First-principles data

## LiGd₃SiS₇ in P6₃
HSE results
calculated E_g: 2.92 eV

## BiAuIn₄Se₈ in R3m
r2SCAN+rVV10 results
VB1–VB2 splitting: 0.00 eV

## Y₂Pd₅Au in I4/mmm
r²SCAN results
plasma energy ħω_p: 4.20 eV
Fermi velocity v_F (rms): 8.10 ×10⁵ m/s
ρλ: 23.5 ×10⁻¹⁶ Ω m²
minimum unscreened plasma frequency: 4.19 eV
Drude plasma energy (maximum over directions): 4.23 eV
ρλ along the most favorable axis: 23.3 ×10⁻¹⁶ Ω m²

## Rb₅IrO₆ in C2/m
HSE results
calculated E_g: 0.98 eV

## Cs₂KIF₈ in I4̄m2
r2SCAN shifted to the HSE06 gap results
static refractive index n(0): 1.62
high-frequency dielectric constant: 2.63
n(589 nm): 1.65
double refraction at long wavelengths: 0.001
Δn at 589 nm: 0.001
Abbe number: 29

## RbGaAl2I8 in P-3
r2SCAN+rVV10 results
energy above the hull (EAH): 16 meV/atom
cohesive energy: 2.77 eV atom⁻¹
crystal density: 4.07 g/cm³
formation energy with SOC: -0.842 eV atom⁻¹

## SrTcO₄I in C2/m
r2SCAN+rVV10 shifted to the HSE06 gap results
refractive index approximately perpendicular to (001) at a wavelength of 589 nm: 2.11
refractive index along the b axis at 589 nm: 2.31
index of refraction at 589 nm along a principal axis tilted 9° from a: 2.36

## Ga₂HfF₆ in P4₂/mnm
HSE results
calculated E_g: 4.75 eV